The band of the antisymmetric deformation of CH3 bonded to C (mixed with the antisymmetric deformation of CH3 bonded to N; scissor of CH2 bonded to C and N; 8 modes per cell) at the reacting site after the step Hf(NEtMe)4 → Hf(NEtMe)3* + NEtMe* on clean p(2×2)-reconstructed Si(100) surface with asymmetric dimers (1.2 nm² cell) was studied in GGA-PBEsol (remark: the product may have lower forms), where its intensity-weighted band center in the harmonic approximation equals 1415 cm^-1.
Within GGA-PBEsol, the band of the bend of OH bonded to Si (mixed with the Si-O stretch of OH bonded to Si; the higher in wavenumber of 2 such; 4 modes per cell) at the reacting site after the step Hf-O-H* + HfCl4 → Hf-O-HfCl3* + HCl (earlier: HfCl4 binds at O-H and loses Cl as HCl, then H2O replaces the grafted group's Cl with OH, releasing HCl (three times)) on (101) surface of α-cristobalite SiO2 with 4.9 Q³ silanols/nm² (1.6 nm² cell) (remark: such values missed their lab check in r2SCAN+rVV10; the product may have lower forms) is found to have an intensity-weighted band center in the harmonic approximation of 915 cm^-1.
The band of the bend of H bonded to two Si (the lower in wavenumber of 2 such; one mode per cell) at the reacting site after the step Cl* + H* → HCl(g) (with both atoms from the first of two neighbouring top atoms that aren't dimerised (SiH-Cl and SiH-H); each site atom also has an outer H) on otherwise H-covered Ge(001)-2×1, with its top layer of Si (2.6 nm² cell) was studied in r2SCAN+rVV10 (remark: the product may have lower forms), where its harmonic vibrational wavenumber ν̃ equals 565 cm^-1 and its vibrational wavenumber in the harmonic approximation with hydrogen exchanged for deuterium equals 400 cm^-1.
Interstitial C in monoclinic HfO2 in P21/c (charge +4, C1 symmetry, local vibrational mode: the 3rd highest of 4) was studied in PBEsol at r2SCAN's lattice (remark: its lab check passed, but had no case like this; the structure may be metastable in r2SCAN), where its ω_harm equals 963 cm^-1.
F_{i} in 4H-SiC (4H polytype, charge -1, C3v symmetry, local vibrational mode: the 2nd highest of 2 found about its light atoms, mostly of atoms other than the defect's F, 2-fold degenerate, in a phonon gap) was studied in HSE06 at r2SCAN's lattice (remark: its lab check passed, but had no case like this; further local modes may be missing), where its ω_harm equals 718 cm^-1.
Within RPBE at r2SCAN's lattice, H_{i}-H_{i} in monoclinic ZrO2 in P2_1/c, no. 14 (charge 0, C1 symmetry, local vibrational mode: the highest of 4, mainly a stretch of H-H) is found to have an ω_harm of 4179 cm^-1.
The band of the twist of NH2 bonded to Hf and Si (mixed with the wag of NH2 bonded to Hf and Si; the higher in wavenumber of 2 such; one mode per cell) at the reacting site after the step N-HfCl3* + NH3 → N-HfCl2(NH2)* + HCl (earlier: HfCl4 binds at N-H and loses Cl as HCl) on β-Si3N4(0001) with 6.0 NH2 and 6.0 NH per nm² (1.5 nm² cell) was studied in rev-vdW-DF2 (remark: such values missed their lab check in r2SCAN+rVV10; the product may have lower forms), where its harmonic vibrational wavenumber ν̃ equals 1078 cm^-1.
Within RPBE at r2SCAN's lattice, interstitial F next to interstitial H in bixbyite In2O3 in Ia-3 (charge 0, C1 symmetry, local vibrational mode: the highest of 6, mainly a stretch of O-H) is found to have an ω_harm of 3368 cm^-1.
The band of the symmetric C-H stretch of CH3 bonded to C (one mode per cell) at the reacting site before the step Et* + H* → C2H6 (earlier: C2H6 dissociates at a bond to H) on Ru(0001) with no preadsorbed species (1.0 nm² cell) was studied in rev-vdW-DF2 (remark: such values missed their lab check in r2SCAN+rVV10), where its harmonic vibrational wavenumber ν̃ equals 2917 cm^-1.
The band of the torsion of NH2 bonded to Al (mixed with the rock of NH2 bonded to Al; wag of NH2 bonded to Al; one mode per cell) on (10-10) face of AlN whose topmost Al atoms each carry one NH2 and whose topmost N atoms each carry one H (0.9 nm² cell) was studied in r2SCAN+rVV10, where its harmonic vibrational wavenumber ν̃ equals 616 cm^-1 and its vibrational wavenumber in the harmonic approximation with hydrogen exchanged for deuterium equals 465 cm^-1.
Within RPBE at r2SCAN's lattice, Ge_{Al}-H_{i} in alpha-Al2O3 (charge -2, C3 symmetry, local vibrational mode: the 2nd highest of 2, a bend or wag of H across its bonds to Ge and Al, 2-fold degenerate) is found to have an ω_harm of 1179 cm^-1.
Within ωB97X-D3(BJ), gaseous MoSCl2⁻ (quartet, anion of: dichlorosulfidomolybdenum) is found to have a harm. freq. (mode 1/6, ascending) of 79 cm^-1, a harm. freq. (mode 2/6, ascending) of 96 cm^-1, a harm. freq. (mode 3/6, ascending) of 122 cm^-1, a harm. freq. (mode 4/6, ascending) of 327 cm^-1, a harm. freq. (mode 5/6, ascending) of 382 cm^-1 and a harm. freq. (mode 6/6, ascending) of 533 cm^-1.
Within r²SCAN, F_{i}-H_{i} in hexagonal GaN (charge 0, Cs symmetry, local vibrational mode: the 5th highest of 8, mostly of atoms other than the defect's H and F) (remark: may lie within the host's longitudinal optical band) is found to have an ω_harm of 755 cm^-1.
H_{i} in zinc-blende Si0.5Ge0.5 (an ordered alloy, charge -1, C3v symmetry, local vibrational mode: the 2nd highest of 3, a bend or wag of H across its bond to Si, 2-fold degenerate) was studied in r²SCAN, where its ω_harm equals 808 cm^-1, its harmonic frequency calculated in the 64-atom host supercell with one k-point equals 849 cm^-1 and its harmonic frequency with the defect's H replaced by D equals 579 cm^-1.